Calculated properties

Compound & Case & Theory & Remark & Bader charge of the reacting Ti atom at the transition state [e] & Bader charge of the reacting Si atom at the transition state [e] \\
\hline
bare TiN(100) facet & reaction SiMe3(NHSiMe3) → SiMe3* + NHSiMe3* (dissociative adsorption), 1.16 nm² supercell & r2SCAN+rVV10 & crowded by its periodic images; its electronic state is in doubt & 1.96 & 2.95 \\